* ZrHfO4 [P-4m2]: r2SCAN meta-GGA electronic permittivity 4.90, lowest optical vibration at Γ 78 cm⁻¹, highest vibration at Γ, with the longitudinal shift 735 cm⁻¹, mean frequency of the polar vibrations 85 cm⁻¹
* RhBiS [P213]: r2SCAN meta-GGA electronic permittivity 24.72, lowest optical vibration at Γ 82 cm⁻¹, highest vibration at Γ, with the longitudinal shift 312 cm⁻¹, polar coupling factor 1/ε∞ − 1/ε0 0.0095
* RbB2F7 [P1]: r2SCAN meta-GGA electronic permittivity 1.76
* Pb2LiRbTe3 [R3m]: r2SCAN meta-GGA electronic permittivity 9.53
* Re2WRb4O12 [C2]: r2SCAN meta-GGA electronic permittivity 2.43, lowest optical vibration at Γ 12 cm⁻¹, highest vibration at Γ, with the longitudinal shift 1004 cm⁻¹
* AuNaSe [Pnma]: r2SCAN meta-GGA electronic permittivity 6.11
* NbO4Cl [C2]: r2SCAN meta-GGA electronic permittivity 4.21
* Li2CO3 [Cmc21]: r2SCAN meta-GGA electronic permittivity 2.40, lowest optical vibration at Γ 100 cm⁻¹, highest vibration at Γ, with the longitudinal shift 1634 cm⁻¹, mean frequency of the polar vibrations 308 cm⁻¹
* Ta2NaRbO6 [Amm2]: r2SCAN meta-GGA electronic permittivity 4.74, lowest optical vibration 60 cm⁻¹, highest vibration at Γ, with the longitudinal shift 906 cm⁻¹, frequency of Na in step with its own copies 129 cm⁻¹
* Ti2Ga5NaO12 [Pbam]: r2SCAN meta-GGA electronic permittivity 4.07, lowest optical vibration 61 cm⁻¹, highest vibration at Γ, with the longitudinal shift 878 cm⁻¹, largest principal refractive index 2.13, largest principal Born charge of Ti 6.68 e
* TaNS [Pmmn]: r2SCAN meta-GGA electronic permittivity 8.84, lowest optical vibration at Γ 58 cm⁻¹, highest vibration at Γ, with the longitudinal shift 747 cm⁻¹, mean frequency of the polar vibrations 153 cm⁻¹
* CdLaCsTe3 [Cmcm]: r2SCAN meta-GGA electronic permittivity 5.85
* TiZrBa2O6 [Fm-3m]: DFT (PBEsol) electronic permittivity 5.67, lowest optical vibration at Γ 110 cm⁻¹, highest vibration at Γ, with the longitudinal shift 778 cm⁻¹, mean frequency of the polar vibrations 126 cm⁻¹
* LaNaO2 [P4/nmm]: r2SCAN meta-GGA electronic permittivity 3.08, lowest optical vibration at Γ 63 cm⁻¹, highest vibration at Γ, with the longitudinal shift 601 cm⁻¹, total width of the hyperbolic ranges 225 cm⁻¹
* AlCuGe2As4 [I-4]: r2SCAN meta-GGA electronic permittivity 15.13
* SnTl2As2Se6 [P-3]: r2SCAN meta-GGA electronic permittivity 10.07